Relaxed structures from a DFT study of Re on Al's site in In3AlAs4 (P-43m)

They can include metastable forms and reference structures, such as a clean host or a free molecule. Learned potentials proposed many of the starting structures, and made any amorphous part.

A periodic cell (Al5As24In18Re, charge +4), relaxed in r2SCAN+rVV10:
48
Lattice="-5.9727 -5.9727 5.9727 -5.9727 5.9727 5.9727 -5.9727 0 -11.9455" pbc="T T T"
In -8.994 0.07 -8.908
As -10.502 -1.451 -7.399
As -7.383 1.427 -7.392
Re -11.944 -5.96 -5.971
In -8.905 -2.958 -5.999
Al -5.982 -0.009 -5.934
In -8.928 2.95 -5.915
As -10.59 -4.582 -4.606
As -10.525 1.42 -4.558
As -13.273 4.631 -4.613
As -7.393 -1.442 -4.51
As -4.561 1.445 -4.537
In -11.994 -2.944 -2.954
In -8.944 0.011 -2.983
In -3.045 -0.023 -3.014
In -6.003 2.985 -2.999
In -11.858 2.928 -2.917
As -10.477 -1.441 -1.445
As -4.542 -1.403 -1.392
As -13.383 1.409 -1.417
As -7.41 1.442 -1.429
As -10.519 4.587 -1.427
In -8.968 -3.017 0.001
Al -11.898 -0.007 -0.018
Al -6.028 -0.014 0.014
In -8.957 2.984 0.001
As -13.373 -1.397 1.395
As -7.449 -1.445 1.444
As -10.505 1.439 1.425
As -4.551 1.409 1.414
As -7.401 4.594 1.425
In -6.057 2.94 2.913
In -5.93 -2.945 2.952
In -14.878 -0.024 3.014
In -8.977 0.009 2.986
In -11.917 2.982 2.99
As -10.533 -1.438 4.512
As -7.383 1.419 4.549
As -13.364 1.453 4.536
As -7.335 -4.586 4.619
Al -11.94 0.001 5.933
In -8.992 2.935 5.909
In -9.024 -2.954 6.001
Al -5.963 -0.015 5.963
As -7.407 -1.442 7.382
As -10.538 1.424 7.401
In -8.914 0.064 8.893
As -10.619 -1.33 10.582

A periodic cell (Al5As24In18Re, charge +2, atomic moments summing to 1.7 μB), relaxed in r2SCAN+rVV10:
48
Lattice="-5.9727 -5.9727 5.9727 -5.9727 5.9727 5.9727 -5.9727 0 -11.9455" pbc="T T T"
As -7.358 -1.386 -10.554
In -8.977 0.047 -8.932
As -10.513 -1.432 -7.401
As -7.397 1.441 -7.396
In -8.926 -2.963 -6.008
Al -5.976 0.001 -5.953
In -8.947 2.975 -5.928
As -10.557 -4.577 -4.583
As -7.404 -1.435 -4.533
As -10.511 1.417 -4.544
As -4.542 1.44 -4.536
In -11.978 -2.957 -2.968
In -8.943 0.001 -2.978
In -3.022 -0.04 -3.007
In -11.88 2.974 -2.967
In -5.98 2.983 -2.985
As -10.496 -1.437 -1.439
As -4.561 -1.421 -1.417
As -13.371 1.435 -1.44
As -7.4 1.435 -1.427
As -10.515 4.563 -1.418
In -8.96 -3.001 -0.004
Al -11.927 0.001 -0.015
Al -5.995 0 0.014
In -8.959 2.978 -0.003
As -13.359 -1.421 1.416
As -7.423 -1.44 1.435
As -10.515 1.434 1.424
As -4.552 1.436 1.44
As -7.405 4.563 1.416
In -5.942 -2.957 2.963
In -14.899 -0.04 3.003
In -8.975 -0.001 2.975
In -11.938 2.982 2.979
In -6.038 2.978 2.964
As -10.516 -1.434 4.531
As -13.376 1.44 4.531
As -7.407 1.418 4.54
As -7.363 -4.578 4.582
In -8.973 2.972 5.925
Re -5.979 -5.963 5.978
In -8.994 -2.964 6.005
Al -11.944 0.001 5.951
Al -5.973 0.005 5.971
As -7.408 -1.427 7.399
As -10.525 1.438 7.397
In -8.941 0.048 8.927
As -10.57 -1.375 10.561

A periodic cell (Al5As24In18Re), relaxed in r2SCAN+rVV10:
48
Lattice="-5.9727 -5.9727 5.9727 -5.9727 5.9727 5.9727 -5.9727 0 -11.9455" pbc="T T T"
As -7.405 1.432 -7.41
In -8.972 -2.993 -5.991
Al -5.982 -0.011 -5.979
In -8.974 2.979 -5.98
As -10.567 -4.6 -4.597
As -7.417 -1.44 -4.553
As -10.522 1.415 -4.55
As -4.544 1.415 -4.548
In -11.954 -2.995 -3.007
In -8.966 -0.011 -2.991
In -2.995 -0.02 -2.991
In -11.943 2.98 -2.999
In -5.975 2.972 -2.991
As -10.523 -1.443 -1.439
As -4.56 -1.445 -1.44
As -13.385 1.427 -1.442
As -7.405 1.416 -1.436
As -10.522 4.537 -1.433
In -8.969 -3.001 -0.011
Al -11.96 -0.013 -0.012
Al -5.978 -0.012 -0.004
In -8.968 2.971 -0.01
As -13.375 -1.447 1.424
As -7.414 -1.444 1.42
As -1.412 -1.403 1.39
As -10.529 1.416 1.417
As -4.552 1.427 1.425
As -7.415 4.536 1.415
In -5.983 -2.993 2.986
In -14.94 -0.021 2.97
In -8.971 -0.011 2.973
In -2.995 0.005 2.986
In -11.958 2.972 2.973
In -5.991 2.981 2.982
As -10.519 -1.44 4.535
As -4.553 -1.431 4.534
As -13.393 1.416 4.527
As -7.415 1.416 4.532
As -7.371 -4.6 4.579
As -4.591 4.576 4.574
In -8.963 -2.996 5.969
Al -11.956 -0.012 5.96
Al -5.986 -0.005 5.966
In -8.965 2.976 5.962
Re -5.986 5.96 5.969
As -7.417 -1.43 7.398
As -10.536 1.431 7.395
In -8.975 0.006 8.947

A periodic cell (Al5As24In18Re, atomic moments summing to 1.6 μB), relaxed in r2SCAN+rVV10:
48
Lattice="-5.9727 -5.9727 5.9727 -5.9727 5.9727 5.9727 -5.9727 0 -11.9455" pbc="T T T"
As -7.408 1.41 -7.432
In -8.953 -3.019 -5.988
Al -5.978 0 -5.983
In -8.945 2.974 -5.995
As -10.564 -4.629 -4.623
As -7.42 -1.429 -4.564
As -10.521 1.437 -4.562
As -4.543 1.431 -4.543
In -11.94 -3.028 -3.024
In -5.99 -2.981 -3.003
In -8.969 0.003 -2.998
In -3.017 -0.03 -2.985
In -11.95 3.011 -3.018
As -10.525 -1.443 -1.456
As -13.366 1.429 -1.464
As -16.455 -1.374 -1.442
As -4.577 -1.438 -1.42
As -7.409 1.427 -1.438
As -10.519 4.546 -1.44
In -8.97 -2.982 -0.01
Al -11.942 0.001 -0.026
Al -5.998 -0.001 0.013
In -8.967 2.982 -0.009
As -13.361 -1.44 1.404
As -7.412 -1.45 1.442
As -1.478 -1.367 1.428
As -10.526 1.429 1.422
As -4.575 1.431 1.446
As -7.417 4.549 1.424
In -11.945 -2.983 2.985
In -5.995 -3.031 3.008
In -14.921 -0.032 2.965
In -8.968 0.002 2.979
In -3.065 -0.016 3.026
In -5.987 3.011 3.002
As -10.522 -1.424 4.544
As -13.396 1.433 4.523
As -7.418 1.437 4.545
As -7.38 -4.627 4.61
As -4.581 -1.467 4.572
In -8.99 -3.017 5.966
Al -11.962 0.005 5.965
Al -5.985 -0.002 5.966
In -8.986 2.981 5.978
Re -5.981 5.885 5.961
As -7.387 -1.469 7.358
As -10.527 1.413 7.414
In -8.901 -0.016 8.899

A periodic cell (Al5As24In18Re, charge -2), relaxed in r2SCAN+rVV10:
48
Lattice="-5.9727 -5.9727 5.9727 -5.9727 5.9727 5.9727 -5.9727 0 -11.9455" pbc="T T T"
As -7.403 1.401 -7.438
Al -5.979 0.005 -5.981
In -8.928 2.977 -6.01
In -9.025 -3.071 -5.926
As -10.653 -4.727 -4.671
As -7.446 -1.418 -4.572
As -10.539 1.469 -4.555
As -4.537 1.435 -4.537
In -11.904 -3.057 -3.055
In -6.018 -2.958 -2.993
In -8.987 0.026 -3.004
In -2.982 0.017 -2.95
In -12 3.042 -3.006
As -16.363 -1.409 -1.53
As -10.545 -1.417 -1.449
As -4.58 -1.432 -1.429
As -13.384 1.443 -1.445
As -7.401 1.43 -1.444
As -10.513 4.542 -1.424
In -8.98 -2.943 0
Al -11.958 0.015 -0.015
Al -5.986 0.002 0.013
In -8.966 2.978 -0.003
As -13.367 -1.426 1.418
As -1.469 -1.326 1.43
As -10.541 1.442 1.44
As -4.549 1.419 1.432
As -7.425 4.554 1.418
As -7.408 -1.43 1.458
In -14.975 0.014 2.94
In -11.932 -2.956 2.988
In -3.069 -0.068 3.038
In -8.966 0.027 3.002
In -5.955 3.011 2.969
In -6.032 -3.06 3.053
As -13.427 1.442 4.528
As -4.604 -1.475 4.603
As -10.517 -1.405 4.566
As -7.409 1.469 4.55
As -7.303 -4.723 4.658
In -8.93 -3.062 5.908
Re -5.924 5.732 5.896
Al -11.975 0.023 5.964
Al -5.986 0.003 5.968
In -8.974 3.021 6.017
As -7.367 -1.478 7.335
As -10.537 1.436 7.409
In -8.874 -0.003 8.857

A periodic cell (Al5As24In18Re, charge -2, atomic moments summing to 1.3 μB), relaxed in r2SCAN+rVV10:
48
Lattice="-5.9727 -5.9727 5.9727 -5.9727 5.9727 5.9727 -5.9727 0 -11.9455" pbc="T T T"
As -7.429 1.427 -7.426
Al -5.989 0.011 -6.009
In -8.965 3.029 -6.018
In -8.984 -3.041 -5.944
As -10.542 -4.655 -4.569
As -13.342 -1.471 -4.574
As -7.415 -1.417 -4.565
As -10.527 1.465 -4.558
As -4.57 1.454 -4.588
In -11.902 -3.037 -3.011
In -5.988 -2.962 -2.983
In -14.892 -0.055 -3.011
In -8.975 0.024 -3.012
In -3.004 0.04 -3.023
In -11.988 3.02 -2.996
As -10.529 -1.403 -1.437
As -4.541 -1.416 -1.445
As -13.373 1.418 -1.434
As -7.398 1.432 -1.442
As -10.509 4.545 -1.429
In -8.964 -2.94 0.001
Al -11.957 0.007 0.013
Al -5.966 0.004 -0.01
In -8.962 2.983 -0.001
As -13.378 -1.419 1.445
As -7.394 -1.408 1.441
As -1.414 -1.344 1.416
As -10.524 1.436 1.445
As -4.544 1.415 1.429
As -7.409 4.542 1.425
In -11.933 -2.964 2.984
In -6.01 -3.038 3.007
In -3.027 -0.058 3.006
In -14.912 0.042 3.017
In -8.946 0.026 3.01
In -5.927 3.017 2.99
As -7.382 -4.651 4.565
As -4.579 -1.468 4.574
As -10.511 -1.41 4.562
As -13.356 1.459 4.589
As -7.392 1.465 4.557
In -8.938 -3.036 5.933
Al -11.936 0.016 6.006
Al -5.976 -0.004 5.974
In -8.949 3.032 6.013
Re -5.973 5.955 5.967
As -10.488 1.431 7.419
As -10.53 -1.345 10.529

A periodic cell (Al5As24In18Re, charge -4), relaxed in r2SCAN+rVV10 with forces of up to 0.11 eV/Å left:
48
Lattice="-5.9727 -5.9727 5.9727 -5.9727 5.9727 5.9727 -5.9727 0 -11.9455" pbc="T T T"
In -8.986 -0.054 -8.833
As -7.288 1.516 -7.539
As -10.49 -1.486 -7.242
Al -5.969 0.061 -6.048
In -8.884 2.972 -6.018
In -9.134 -3.132 -5.473
As -10.951 -5.112 -5.035
As -7.376 -1.301 -4.566
As -4.548 1.489 -4.566
As -13.233 -1.506 -4.538
As -10.53 1.484 -4.547
In -11.431 -3.134 -3.194
In -6.055 -2.928 -2.985
In -14.733 -0.01 -2.998
In -3.043 0.01 -3.021
In -8.969 0.053 -2.968
In -12.006 3.038 -2.974
As -10.48 4.641 -1.506
As -4.582 -1.438 -1.437
As -10.53 -1.325 -1.362
As -7.389 1.481 -1.419
As -13.447 1.554 -1.309
In -9.038 3.02 -0.051
In -8.941 -2.886 0.022
Al -5.975 0.005 -0.007
Al -11.991 0.06 0.029
As -1.598 -1.454 1.416
As -4.497 1.353 1.396
As -7.454 4.52 1.404
As -7.352 -1.407 1.497
As -13.439 -1.342 1.47
As -10.548 1.479 1.471
In -15.077 0.387 2.829
In -5.965 2.916 2.877
In -11.96 -2.9 2.966
In -8.971 0.03 3.006
In -5.972 -3.037 3.127
As -7.395 -4.752 4.564
As -10.506 -1.41 4.594
As -13.374 1.457 4.604
As -7.421 1.468 4.552
Re -6.178 5.432 5.645
In -8.865 -3.034 5.955
Al -11.963 0.015 6.017
Al -5.981 -0.002 5.972
In -9.077 2.93 6.021
As -10.527 1.357 7.502
As -10.398 -1.551 10.282

A periodic cell (Al5As24In18Re, charge -4, atomic moments summing to 1.5 μB), relaxed in r2SCAN+rVV10:
48
Lattice="-5.9727 -5.9727 5.9727 -5.9727 5.9727 5.9727 -5.9727 0 -11.9455" pbc="T T T"
In -8.927 -0.046 -8.897
As -7.262 1.486 -7.544
As -10.448 -1.467 -7.284
Al -5.961 0.023 -6.059
Al -11.94 -0.02 -5.966
In -8.86 2.937 -6.027
In -9.142 -3.125 -5.488
As -10.998 -5.076 -5.072
As -7.357 -1.328 -4.554
As -4.567 1.484 -4.599
As -13.235 -1.496 -4.488
As -10.517 1.468 -4.545
In -11.416 -3.137 -3.188
In -3.052 0.016 -3.058
In -6.031 -2.937 -2.958
In -8.966 0.03 -2.972
In -14.811 -0.067 -2.924
In -12.001 2.951 -2.913
As -10.472 4.616 -1.523
As -4.538 -1.44 -1.424
As -10.527 -1.338 -1.353
As -7.387 1.474 -1.425
As -13.461 1.491 -1.275
In -8.924 -2.9 0.013
Al -5.952 0.022 -0.03
In -9.024 3.019 -0.046
Al -11.998 0.023 0.055
As -4.479 1.38 1.385
As -7.43 4.502 1.423
As -13.466 -1.351 1.491
As -7.351 -1.369 1.453
As -10.547 1.477 1.464
In -15.111 0.424 2.817
In -5.938 2.91 2.925
In -11.969 -2.916 2.956
In -8.974 0.029 2.993
In -5.936 -2.951 3.057
As -7.487 -4.553 4.446
As -7.413 1.43 4.549
As -4.508 4.421 4.463
As -10.528 -1.398 4.573
As -13.363 1.44 4.613
Re -6.325 5.577 5.597
In -8.888 -2.948 5.984
Al -11.96 0.018 6.031
In -9.035 2.902 6.033
As -7.484 4.436 7.417
As -10.523 1.354 7.515

A periodic cell (Al5As24In18Re, charge -3, atomic moments summing to 0.6 μB), relaxed in r2SCAN+rVV10:
48
Lattice="-5.9727 -5.9727 5.9727 -5.9727 5.9727 5.9727 -5.9727 0 -11.9455" pbc="T T T"
As -7.423 1.394 -7.461
Al -5.995 0.009 -6.013
In -8.929 2.995 -6.033
In -9.017 -3.084 -5.91
As -10.621 -4.747 -4.649
As -7.44 -1.408 -4.573
As -4.576 1.45 -4.58
As -10.538 1.475 -4.567
In -14.853 -0.051 -3.06
In -11.87 -3.07 -3.047
In -6.019 -2.95 -2.984
In -8.992 0.037 -3.011
In -2.999 0.054 -2.99
In -12.008 3.035 -3.002
As -16.415 -1.403 -1.502
As -10.544 -1.395 -1.44
As -4.563 -1.422 -1.443
As -13.381 1.423 -1.438
As -7.4 1.435 -1.449
As -10.51 4.54 -1.431
In -8.983 -2.926 0.004
Al -11.962 0.014 0.004
Al -5.983 -0.004 -0.006
In -8.969 2.977 -0.003
As -13.382 -1.416 1.43
As -1.454 -1.341 1.419
As -10.546 1.447 1.449
As -4.546 1.395 1.413
As -7.427 4.544 1.423
As -7.408 -1.411 1.453
In -6.053 -3.076 3.039
In -11.935 -2.947 2.98
In -3.075 -0.102 3.021
In -8.961 0.039 3.01
In -14.949 0.058 2.977
In -5.931 3.005 2.959
As -7.325 -4.745 4.628
As -4.613 -1.501 4.605
As -10.524 -1.394 4.567
As -13.39 1.461 4.58
As -7.399 1.474 4.554
In -8.929 -3.076 5.885
Re -5.941 5.778 5.915
Al -11.961 0.025 5.998
Al -5.987 -0.012 5.97
In -8.973 3.027 6.021
As -7.36 -1.504 7.338
As -10.51 1.423 7.424

A periodic cell (Al5As24In18Re, charge -3, atomic moments summing to 1.9 μB), relaxed in r2SCAN+rVV10:
48
Lattice="-5.9727 -5.9727 5.9727 -5.9727 5.9727 5.9727 -5.9727 0 -11.9455" pbc="T T T"
As -7.381 1.388 -7.467
In -8.959 2.957 -6.07
Al -5.963 0 -6.022
In -9.003 -3.003 -5.921
As -10.574 -4.633 -4.615
As -7.394 -1.396 -4.559
As -10.533 1.444 -4.562
As -4.551 1.436 -4.583
In -11.876 -3.012 -3.031
In -5.998 -2.968 -2.977
In -14.94 -0.079 -2.973
In -8.982 0.02 -3.009
In -2.972 0.037 -2.989
In -12.035 2.968 -2.998
As -7.395 1.43 -1.452
As -10.519 4.513 -1.456
As -4.528 -1.45 -1.441
As -10.542 -1.385 -1.416
As -13.413 1.401 -1.397
In -8.973 -2.939 -0.007
Al -11.989 -0.003 0.028
Al -5.953 -0.005 -0.04
In -8.971 2.972 -0.01
As -13.41 -1.454 1.426
As -7.4 -1.388 1.404
As -10.546 1.434 1.438
As -4.521 1.398 1.38
As -7.416 4.506 1.438
In -11.942 -2.971 2.964
In -6.055 -3.011 3.012
In -2.994 -0.081 2.952
In -14.959 0.041 2.967
In -8.958 0.022 2.993
In -5.897 2.966 2.981
As -4.574 -1.451 4.548
As -10.547 -1.393 4.542
As -7.405 1.443 4.547
As -7.362 -4.632 4.593
As -13.391 1.441 4.572
As -4.582 4.564 4.576
In -8.935 -3.004 5.896
Al -11.979 0 6.007
Al -5.984 -0.019 5.966
In -8.98 2.957 6.047
Re -5.984 5.927 5.963
As -7.39 -1.456 7.381
As -10.555 1.391 7.446
As -7.385 4.557 7.352

A periodic cell (Al5As24In18Re, charge -1, atomic moments summing to 0.7 μB), relaxed in r2SCAN+rVV10:
48
Lattice="-5.9727 -5.9727 5.9727 -5.9727 5.9727 5.9727 -5.9727 0 -11.9455" pbc="T T T"
As -7.401 1.418 -7.427
In -8.992 -3.029 -5.963
Al -5.978 -0.004 -5.984
In -8.95 2.985 -6.006
As -10.597 -4.652 -4.632
As -7.428 -1.429 -4.565
As -10.527 1.447 -4.558
As -4.541 1.424 -4.545
In -11.926 -3.026 -3.033
In -6.002 -2.981 -2.998
In -8.977 0.008 -3.002
In -2.987 0.001 -2.972
In -11.971 3.008 -3.004
As -16.454 -1.384 -1.454
As -10.531 -1.432 -1.447
As -4.57 -1.438 -1.438
As -13.383 1.43 -1.447
As -7.405 1.422 -1.44
As -10.515 4.54 -1.433
In -8.973 -2.976 -0.008
Al -11.96 -0.001 -0.014
Al -5.981 -0.005 0.002
In -8.969 2.973 -0.007
As -13.369 -1.44 1.423
As -7.41 -1.438 1.435
As -1.473 -1.377 1.431
As -10.534 1.425 1.429
As -4.554 1.427 1.429
As -7.422 4.541 1.419
In -11.938 -2.982 2.986
In -6.006 -3.026 3.015
In -14.953 -0.002 2.953
In -8.965 0.007 2.987
In -3.042 -0.023 3.018
In -5.965 3.005 2.984
As -13.405 1.425 4.529
As -7.41 1.446 4.541
As -7.344 -4.648 4.613
As -4.58 -1.453 4.567
As -10.516 -1.424 4.55
In -8.947 -3.028 5.941
Al -11.965 0.001 5.968
Al -5.983 0.001 5.965
In -8.981 2.991 5.987
Re -5.978 5.854 5.956
As -7.384 -1.456 7.361
As -10.534 1.423 7.407
In -8.919 -0.017 8.903

A periodic cell (Al5As24In18Re, charge -1, atomic moments summing to 2.3 μB), relaxed in r2SCAN+rVV10:
48
Lattice="-5.9727 -5.9727 5.9727 -5.9727 5.9727 5.9727 -5.9727 0 -11.9455" pbc="T T T"
As -7.447 1.419 -7.43
In -8.979 -3.059 -5.96
Al -6.011 0.001 -6.011
In -8.977 3.019 -6.011
As -7.428 -1.436 -4.572
As -10.534 1.45 -4.566
As -4.591 1.448 -4.595
As -10.505 -4.666 -4.531
In -3.053 -0.007 -3.062
In -11.916 -3.053 -3.007
In -5.992 -2.975 -2.999
In -14.876 -0.055 -3.04
In -8.979 0.009 -3.017
In -11.978 3.016 -3.008
As -10.531 -1.424 -1.451
As -13.373 1.411 -1.454
As -4.56 -1.427 -1.445
As -7.41 1.421 -1.449
As -10.523 4.537 -1.429
In -8.972 -2.963 -0.009
Al -11.953 -0.002 -0.006
Al -5.987 -0.005 -0.007
Re -0.011 -0.003 -0.009
In -8.968 2.972 -0.009
As -13.377 -1.431 1.427
As -7.407 -1.431 1.438
As -1.442 -1.343 1.426
As -10.528 1.425 1.434
As -4.566 1.411 1.434
As -7.412 4.537 1.413
In -6.016 -3.057 2.992
In -11.945 -2.977 2.985
In -3.063 -0.053 3.02
In -14.883 -0.008 3.04
In -8.959 0.008 2.997
In -5.957 3.013 2.99
As -7.437 -4.666 4.517
As -7.403 1.447 4.549
As -4.592 -1.497 4.572
As -10.513 -1.429 4.555
As -13.352 1.45 4.579
In -8.962 -3.055 5.938
Al -11.931 0.005 5.994
Al -5.984 -0.016 5.966
In -8.956 3.021 5.989
As -7.373 -1.499 7.358
As -10.487 1.42 7.411
As -10.524 -1.345 10.505

A periodic cell (Al5As24In18Re, charge +1, atomic moments summing to 0.9 μB), relaxed in r2SCAN+rVV10:
48
Lattice="-5.9727 -5.9727 5.9727 -5.9727 5.9727 5.9727 -5.9727 0 -11.9455" pbc="T T T"
In -8.966 0.03 -8.948
As -7.391 1.442 -7.41
In -8.939 -2.98 -6.003
Al -5.973 0.003 -5.97
In -8.952 2.982 -5.957
As -10.553 -4.583 -4.591
As -7.408 -1.429 -4.549
As -10.505 1.418 -4.549
As -4.538 1.436 -4.541
In -11.948 -2.972 -2.991
In -8.943 0.003 -2.981
In -3.007 -0.033 -3.004
In -11.906 2.986 -2.996
As -10.502 -1.431 -1.439
As -4.557 -1.427 -1.426
As -13.365 1.436 -1.447
As -7.394 1.436 -1.43
As -10.515 4.555 -1.428
In -8.958 -2.993 -0.007
Al -11.933 0.002 -0.016
Al -5.981 0.004 0.007
In -8.958 2.986 -0.007
As -13.357 -1.429 1.415
As -7.411 -1.434 1.426
As -10.517 1.436 1.419
As -4.548 1.439 1.436
As -7.4 4.555 1.415
In -11.942 -2.984 2.987
In -5.963 -2.973 2.973
In -14.907 -0.034 2.99
In -8.968 0.002 2.969
In -11.945 2.989 2.972
In -6.004 2.992 2.982
As -10.507 -1.428 4.535
As -4.537 -1.432 4.535
As -13.377 1.437 4.527
As -7.406 1.42 4.534
As -7.36 -4.581 4.577
As -4.588 4.587 4.585
In -8.963 2.978 5.941
Re -5.976 -5.966 5.971
In -8.973 -2.981 5.987
Al -11.942 0.002 5.956
Al -5.97 0.004 5.965
As -7.403 -1.429 7.396
As -10.523 1.438 7.398
As -7.36 4.576 7.355
In -8.945 0.032 8.933

A periodic cell (Al5As24In18Re, charge +1, atomic moments summing to 2.4 μB), relaxed in r2SCAN+rVV10:
48
Lattice="-5.9727 -5.9727 5.9727 -5.9727 5.9727 5.9727 -5.9727 0 -11.9455" pbc="T T T"
As -10.543 -1.456 -7.371
As -7.398 1.419 -7.42
In -8.924 -2.993 -6.004
Al -5.966 0.006 -5.969
In -8.919 2.982 -5.969
As -10.546 -4.607 -4.621
As -7.405 -1.428 -4.553
As -10.507 1.448 -4.563
As -4.536 1.444 -4.539
In -14.847 0.014 -3.059
In -11.954 -3.009 -3.011
In -5.969 -2.978 -2.999
In -8.955 0.009 -2.997
In -3.016 -0.024 -2.988
In -11.905 3.021 -3.009
As -16.427 -1.36 -1.452
As -10.506 -1.444 -1.462
As -13.347 1.446 -1.47
As -4.569 -1.419 -1.414
As -7.403 1.434 -1.435
As -10.504 4.565 -1.433
In -8.959 -2.981 -0.007
Al -11.919 0.011 -0.033
Al -5.997 0.007 0.022
In -8.955 2.988 -0.006
As -13.343 -1.418 1.402
As -1.479 -1.349 1.439
As -10.509 1.436 1.422
As -7.409 4.569 1.423
As -7.408 -1.449 1.453
As -4.569 1.445 1.455
In -11.944 -2.978 2.986
In -5.959 -3.012 2.999
In -14.899 -0.027 2.975
In -8.96 0.009 2.984
In -3.065 0.014 3.043
In -6.008 3.019 2.99
As -10.515 -1.42 4.54
As -13.38 1.446 4.525
As -7.404 1.447 4.547
As -7.378 -4.603 4.615
In -8.997 -2.987 5.988
Al -11.949 0.013 5.958
Al -5.97 0.013 5.966
In -8.984 2.988 5.955
Re -5.968 5.89 5.96
As -7.372 -1.455 7.357
As -10.511 1.424 7.409

A periodic cell (Al5As24In18Re, charge +3, atomic moments summing to 0.9 μB), relaxed in r2SCAN+rVV10 with forces of up to 0.11 eV/Å left:
48
Lattice="-5.9727 -5.9727 5.9727 -5.9727 5.9727 5.9727 -5.9727 0 -11.9455" pbc="T T T"
In -8.988 0.051 -8.927
As -10.503 -1.452 -7.397
As -7.385 1.432 -7.404
In -8.912 -2.972 -5.998
Al -5.983 -0.007 -5.948
In -8.937 2.964 -5.934
As -10.589 -4.585 -4.596
As -10.512 1.416 -4.557
As -13.279 4.598 -4.596
As -7.4 -1.44 -4.521
As -4.556 1.446 -4.543
In -11.975 -2.951 -2.964
In -8.936 0.011 -2.976
In -3.04 -0.025 -3.011
In -11.869 2.958 -2.956
In -5.994 2.989 -2.998
As -10.486 -1.432 -1.441
As -4.551 -1.412 -1.401
As -13.371 1.421 -1.434
As -7.399 1.444 -1.426
As -10.514 4.577 -1.426
In -8.962 -3.001 -0.001
Al -11.912 -0.001 -0.017
Al -6.01 -0.002 0.014
In -8.958 2.987 -0.001
As -13.369 -1.409 1.399
As -7.431 -1.435 1.441
As -10.515 1.441 1.422
As -4.557 1.424 1.433
As -7.407 4.582 1.426
In -5.947 -2.953 2.962
In -14.887 -0.026 3.009
In -8.982 0.011 2.976
In -11.925 2.985 2.99
In -6.048 2.968 2.954
As -10.524 -1.435 4.519
As -13.367 1.447 4.537
As -7.333 -4.585 4.602
As -7.402 1.417 4.551
As -4.646 4.612 4.602
Al -11.94 -0.002 5.946
In -8.983 2.957 5.931
Re -5.979 -5.963 5.978
In -9.014 -2.969 5.998
Al -5.966 -0.009 5.965
As -7.408 -1.444 7.386
As -10.536 1.427 7.41
In -8.923 0.049 8.915

A periodic cell (Al11As48In36Re, charge +1, atomic moments summing to 0.9 μB), relaxed in r2SCAN+rVV10:
96
Lattice="5.9727 11.9455 5.9727 5.9727 5.9727 -11.9455 -5.9727 11.9455 -5.9727" pbc="T T T"
In 0.012 14.921 -14.92
As 1.429 16.49 -13.373
In 2.978 8.965 -11.922
Al 0.001 11.941 -11.938
In -2.98 14.934 -11.94
In 2.994 14.928 -11.945
Al 0.002 17.907 -11.937
In 2.984 20.902 -11.942
Re 5.974 29.846 -11.94
As 4.541 10.521 -10.513
As 1.425 13.379 -10.523
As -1.432 16.49 -10.509
As 4.536 16.497 -10.514
As 1.422 19.348 -10.521
As 4.541 22.463 -10.514
In 0.002 8.961 -8.953
In -2.973 11.977 -8.969
In 2.983 11.957 -8.956
In 8.952 11.956 -8.962
In 0.005 14.934 -8.958
In 5.966 14.931 -8.966
In 2.981 17.925 -8.956
In 8.945 17.899 -8.972
In 5.966 20.902 -8.954
In 2.985 23.891 -8.96
In 2.974 6.004 -8.945
In 5.953 8.961 -8.949
As 4.55 7.395 -7.39
As 1.434 10.517 -7.407
As 7.408 10.513 -7.411
As -1.416 13.368 -7.395
As 4.551 13.374 -7.401
As 1.429 16.492 -7.4
As 7.396 16.494 -7.404
As 4.545 19.345 -7.395
As 1.428 22.462 -7.408
As 7.406 22.457 -7.404
As 4.538 25.317 -7.396
Al 0.005 5.97 -5.971
In -2.974 8.949 -5.957
In 2.986 8.961 -5.969
Al 0.009 11.934 -5.97
Al 5.974 11.936 -5.979
In -2.975 14.935 -5.994
In 2.987 14.927 -5.976
In 8.95 14.923 -5.992
Al -0.008 17.908 -5.97
Al 5.964 17.909 -5.97
In 2.979 20.898 -5.978
As -4.596 13.338 -4.595
As 1.426 13.375 -4.551
As 10.555 16.527 -4.578
As 1.424 7.406 -4.547
As -1.427 10.518 -4.543
As 4.545 10.519 -4.544
As 7.401 13.375 -4.549
As -1.441 16.486 -4.534
As 4.537 16.489 -4.542
As 1.422 19.346 -4.545
As 7.391 19.343 -4.55
As 4.532 22.454 -4.539
In 0.023 2.991 -2.994
In -2.98 5.977 -2.982
In 2.99 5.984 -2.988
In 0.002 8.956 -2.979
In 5.97 8.954 -2.986
In -2.975 11.927 -2.974
In 2.988 11.951 -2.991
In 0.003 14.928 -2.988
In 5.967 14.927 -2.991
In 2.982 17.918 -2.988
In -0.017 20.897 -2.993
As 1.432 4.549 -1.431
As -1.423 7.398 -1.424
As 4.545 7.403 -1.421
As 1.43 10.524 -1.436
As -1.428 13.38 -1.428
As 4.551 13.371 -1.428
As 1.43 16.49 -1.432
As 7.406 16.482 -1.438
As -1.422 19.342 -1.422
As 4.546 19.345 -1.434
As 1.388 22.501 -1.39
Al 0.001 5.967 0.002
In 2.978 8.959 -0.006
Al 0.001 11.936 0.003
Al 5.973 11.936 -0.007
In 2.991 14.929 -0.007
Al 0.003 17.905 0.004
As 1.422 7.406 1.422
As 4.541 10.52 1.425
As 1.429 13.387 1.428
As 7.396 13.37 1.419
As 4.543 16.483 1.432
As 1.427 19.342 1.426
As 4.603 13.326 4.599
